Simulation summary

formula; symmetry; theory; result
Fe5IrAl6; Cmmm; DFT (r2SCAN); "logarithmic volume derivative of the magnetic moment 1.32; bulk modulus (K) 151 GPa"
Mg2ZrRh; I4/mmm; DFT (r2SCAN); "interband imaginary permittivity ε″ at 3 eV 13; interband imaginary permittivity ε″ at 5 eV 7.7"
KNaReCl6; P-31c; r²SCAN+rVV10; average volume per atom 28 Å³ per atom
La5Pt3Cu2Al15; I4mm; DFT (r2SCAN); "L* value 80; color coordinate a* 2; CIELAB yellow-blue coordinate b* 2; CIELAB chroma 3"
Ba5ScSe6; C2/m; r²SCAN+rVV10; "electric field gradient V_zz at Sc 0.34 ×10²¹ V/m²; (V_xx − V_yy)/V_zz at the Sc site 0.77; Sc quadrupolar coupling constant C_Q (absolute value) 1.79 MHz; highest-frequency Sc NQR line 0.360 MHz"
La4GeBiTe2; P2/m; r²SCAN+rVV10; "stiffness coefficient c44 49.4 GPa; stiffness coefficient c55 47.4 GPa; stiffness coefficient c66 34.1 GPa; stiffness coefficient c15 -19.5 GPa; stiffness coefficient c25 19.7 GPa; stiffness coefficient c35 -0.8 GPa"
EuBi2O4Br; P4/mmm; DFT (r2SCAN); absolute value of the spin moment μ_S at the Eu site (SOC included) 5.97 Bohr magnetons
ScZr5Au6; Cm; DFT (r2SCAN); "electric field gradient V_zz at Sc 1.37 ×10²¹ V/m²; (V_xx − V_yy)/V_zz at the Sc site 0.66; Sc quadrupolar coupling constant C_Q (absolute value) 7.28 MHz; highest-frequency Sc NQR line 1.49 MHz"
La4MgSn12; Im-3m; DFT (r2SCAN); "minimum Mg–Sn interatomic distance 2.86 Å; shortest Sn–Sn bond length 3.18 Å; minimum La–Sn interatomic distance 3.46 Å"
Ag3Fe(AsO4)2; C2/m; r²SCAN+U; density 6.08 g/cc
Hf2NbAu; P4/mmm; DFT (r2SCAN); bulk modulus B_0 144 GPa
Zr2Mn; P-3m1; DFT (r2SCAN); "L* value 80; color coordinate a* -1; CIELAB yellow-blue coordinate b* 4; CIELAB chroma 4"
Ba2Ta2O7; C2/m; hybrid DFT (HSE06); "calculated min. direct gap 5.73 eV; calculated SOC-corrected band gap 5.69 eV; calculated E_g^dir (with SOC) 5.72 eV"
Cs2K2B10O17; C2/c; DFT (r2SCAN); enthalpy of formation -2.6 eV atom⁻¹
Zr2CuAuIn2; Pm; DFT (r2SCAN); "occupation n_5s per In atom 1.2; centroid of the occupied In 5s PDOS (E_VBM = 0) -5.73 eV; occupation n_5p per In atom 2.6; centroid of the occupied In 5p PDOS (E_VBM = 0) -2.06 eV"
CaBi3; P-1; r²SCAN+rVV10; average volume per atom 32 Å³ per atom
Y4P2Te; R-3m; r²SCAN+rVV10; "logarithmic volume derivative of the magnetic moment -0.16; bulk modulus (K) 67.6 GPa"
KMgRuCl6; P312; hybrid DFT (HSE06); largest absolute integrated magnetization in any Ru atomic sphere 0.76 Bohr magnetons
MgGaAlS4; Imma; DFT (r2SCAN); "stiffness coefficient c11 154 GPa; stiffness coefficient c12 34.6 GPa; stiffness coefficient c13 66.3 GPa; stiffness coefficient c22 166 GPa; stiffness coefficient c23 69.1 GPa; stiffness coefficient c33 130 GPa"
Cs2NaNpBr6; Fm-3m; r²SCAN+rVV10; magnetic moment at the Np site 3.73 Bohr magnetons
Ba2PtGe; Amm2; DFT (r2SCAN); "400–700 nm absorption cross section per volume of a sphere in water in the small-particle limit 16 μm²/μm³; 700–1350 nm absorption cross section per volume of a sphere in water in the small-particle limit 6.6 μm²/μm³"
Sc8NiGa2; C2/m; DFT (r2SCAN); N(E_F) 0.81 per eV per atom
Ca2RhPt3Sb4; P-4m2; DFT (r2SCAN); "occupation n_5p per Sb atom 3.6; occupied Sb 5p band centre relative to E_F -4.05 eV"
Mg2NiIrGe2; Ibam; DFT (r2SCAN); average volume per atom 16 Å³ per atom